First-principles data

ordered In₀.₈₇₅Al₀.₁₂₅N [Pm, monoclinic] (ε_biax = +0.5% in the (001) plane) was studied in GFN1-xTB (tight binding), where its V/N equals 16.8 A^3/atom.
Ca₂HgSb [Fm-3m, cubic] (ε_biax = +3% in the (111) plane) was studied in DFT-PBEsol, where its electronic density of states near the Fermi level (within about 0.2 eV) equals 0.764 states/eV per atom, its mean Fermi speed equals 5.546 10⁵ m/s and its mean in-plane normal stress in the tension-positive convention equals 2.015 GPa.
Within DFT (r2SCAN), cotunnite-type MgH₂ is found to have a ΔEf of -0.17 eV atom⁻¹. Experiment gives MgH2 (rutile, P42/mnm) a formation enthalpy of -75 kJ/mol.
Within DFT (r2SCAN), a 2D slab of Zr₂TaNbS₄Se₄ (isotropic in-plane strain of +0.75%) is found to have a ΔE vs. the undeformed cell of 1.179 meV per atom and a mean in-plane 2D stress (positive = tensile) of 0.725 N/m.
Within revPBE+SOC, a 2D slab of SnSTe (remark: doubtful) is found to have a work function of 5.40 eV.
TaSiCSn [Pmm2] was studied in PET-MAD-S 1.6 (machine-learned potential) (remark: without LO-TO splitting), where its highest-frequency Γ mode without LO–TO splitting equals 827 1/cm.
PbZn₅S₆ [P3m1, trigonal] was studied in DFT-PBE, where its directionally averaged hole effective mass (harmonic mean) equals 0.556 m0.
ScCo₂ [Fd-3m, cubic] was studied in DFT-PBEsol (remark: doubtful), where its net magnetization equals 0.45 μB per atom.
Ga₅AlSb₆ [C222, orthorhombic] was studied in PET-MAD-S 1.6 (machine-learned potential), where its modulus of rigidity (Hill average) equals 27.72 GPa and its VRH-averaged elastic modulus E equals 69.97 GPa.
Within PBE+SOC, AuScZn₂ [Fm-3m, cubic] (lattice fixed to that of AuAgZn₂) is found to have an electronic density of states near the Fermi level (within about 0.2 eV) of 0.293 states/eV per atom and a mean Fermi speed of 6.286 10⁵ m/s.
Within SevenNet-0+D3(BJ) (machine-learned potential), YLuO₃ [R-3c, rhombohedral] is found to have a ΔEf of -3.58 eV atom⁻¹.
HfSiC₂ [P3m1, trigonal] was studied in DFT (r2SCAN), where its calculated minimum direct energy gap equals 1.227 eV.